With optPBE-vdW, we obtain for Ag6Y2Ca(10-10) (P6/mmm, no. 191) (t_film = 21.0 Å) an average DOS within approximately ±0.2 eV of the Fermi level of 0.692 states/eV per atom.
With rVV10, we obtain for Cd substituting for V in 1T-VSe2 (P-3m1) (1 in 9) a length of lattice vector a of 3.490 Å, a lattice parameter c of 6.000 Å, an avg. dopant–NN distance (6 neighbors) of 2.730 Å and an atomic volume change ΔΩ/Ω_0 of 1.399 %.
With HISS, we obtain for AuNiTi2(110) (P4mm, no. 99) (t_film = 11.1 Å) a work function Φ of 4.44 eV.
With LDA+U, we obtain for CoAuS2(10-10) (R-3m, no. 166) (t_film = 5.7 Å) a calculated band-gap energy of 0.00 eV.
With DFT-HSE06, we obtain for neutral Zr on the Ti site in Al3TiZr2 (P6_3/mmc, no. 194) (36-site supercell) an average DOS within approximately ±0.4 eV of the Fermi level of 0.641 states/eV per atom.
With HSE12s, we obtain for In4Rh3(10-11) (R-3m, no. 166) (t_film = 11.5 Å) a work function Φ of 4.12 eV.
Calculations on ZrGe(001) (Pnma, no. 62) (t_film = 5.4 Å) with DFT-PBEsol yield a work function Φ of 4.00 eV.
Calculations on Ga2AgRh2 (P4/mbm, no. 127) with PBEsol+DMFT yield a largest lasting magnetic moment of any d shell in the paramagnetic regime of 0.039 Bohr magnetons, a maximum instantaneous local moment of a d shell of 1.150 Bohr magnetons and a ratio of the quasiparticle effective mass to the band mass of 1.069.